Simulation summary

Task: estimate the mBJ result for rosiaite-type CaSb$_2$O$_6$ ((0001)-plane biaxial strain: -4.5%, cell clamped out of plane).
Answer: theoretical min. direct gap 5.862 eV

Task: estimate the HSE06+D3 result for Ga2PbBr6 (R3) (-4.5% biaxial strain in the (0001) plane, other dimensions held).
Answer: theoretical min. direct gap 3.635 eV, energy difference ΔE with respect to the unstrained lattice 12.10 meV/atom and mean in-plane stress (negative in compression) -1.294 GPa

Task: estimate the DFT-r2SCAN result for K$_2$Fr$_2$OBr$_2$ (I4/mmm, No. 139).
Answer: theoretical min. direct gap 1.414 eV

Task: estimate the DFT-HSE06 result for MgAs2 (I4122) (at 2 GPa).
Answer: theoretical min. direct gap 1.545 eV

Task: estimate the DFT-HSE06 result for wurtzite ZnS (P6$_3$mc, No. 186) (applied [0001]–[11-20] shear of +2.25%).
Answer: theoretical min. direct gap 3.281 eV
Experimentally, unstrained ZnS (2H, P63mc) has a band gap of 3.91 eV (2 K, gap at Gamma).

Q: What does DFT-HSE06 give for Cu2O (Pn-3m) (+3% biaxial strain in the (111) plane)?
A: The theoretical min. direct gap is 1.949 eV.
Measurements on unstrained Cu2O (Pn-3m) find a band gap of 2.17 eV (0 K).

Q: What does DFT-HSE06 give for BaAl2Se4 (I4/m)?
A: The theoretical min. direct gap is 3.785 eV.

Q: What does DFT-HSE06 give for TiBaAs$_2$O$_8$ (C2/m, No. 12)?
A: The theoretical min. direct gap is 4.406 eV.

Q: What does DFT-HSE06 give for Cs4BeAs2 (R-3m)?
A: The theoretical min. direct gap is 1.753 eV, the harmonic average of the effective mass of holes over crystal directions is 1.241 mₑ, the Voigt–Reuss–Hill shear modulus is 6.03 GPa, the aggregate Young's modulus Y (VRH) is 15.70 GPa, the c$_{11}$ is 22.33 GPa and the c$_{12}$ is 10.62 GPa.

Task: estimate the DFT-HSE06 result for Ti2Pt2GeSi (R3m) (-1.5% uniaxial strain along [0001]).
Answer: theoretical min. direct gap 2.025 eV

Q: What does TPSSh give for CdCs$_2$Te$_2$ (Ibam, No. 72)?
A: The theoretical min. direct gap is 2.821 eV.

Task: estimate the HSE06+D3(BJ) result for Hf2SnS2Se4 (P3m1).
Answer: theoretical min. direct gap 2.140 eV

Q: What does r²SCAN+SOC give for LaNaSSe (R3m, No. 160)?
A: The theoretical min. direct gap is 3.075 eV.

Q: What does DFT-HSE06 give for CaV2O6 (C2/m)?
A: The theoretical min. direct gap is 4.526 eV.

Q: What does B3PW91 give for GaBNAs (P-6m2, No. 187) (biaxial ε$_∥$ = +1%, (0001) plane)?
A: The theoretical min. direct gap is 1.081 eV.

Q: What does DD-RSH-CAM give for RbCs$_2$AsF$_6$ (Fm-3m, No. 225) (+0.8% strain applied along the [110] axis)?
A: The theoretical min. direct gap is 8.540 eV.

Q: What does TPSSh give for GaIn$_2$NaI$_4$ (P2/m, No. 10) (+0.75% strain applied along the [001] axis)?
A: The theoretical min. direct gap is 1.934 eV.

Task: estimate the r²SCAN+D3(BJ) result for Pt$_2$HfS$_5$Se (P3m1, No. 156).
Answer: theoretical min. direct gap 1.315 eV

Task: estimate the DFT-HSE06 result for LT-Mo$_2$ZrO$_8$ (biaxial ε$_∥$ = -0.8%, (001) plane).
Answer: theoretical min. direct gap 4.791 eV

Q: What does RS-DDH give for SnSiO4 (Cmmm) (+2% uniaxial strain along [001])?
A: The theoretical min. direct gap is 4.670 eV.

Task: estimate the HISS result for ScTlF$_6$ (R-3, No. 148) (pressure: 20 GPa).
Answer: theoretical min. direct gap 7.698 eV

Task: estimate the DFT-HSE06 result for MgSc$_2$O$_4$ (R3m, No. 160).
Answer: theoretical min. direct gap 5.049 eV

Q: What does DFT-HSE06 give for CsInF3 (Fm-3m)?
A: The theoretical min. direct gap is 4.089 eV.

Task: estimate the DFT-HSE06 result for Ga$_2$CO (R-3m, No. 166) (lattice fixed to that of Al$_2$CO).
Answer: theoretical min. direct gap 0.670 eV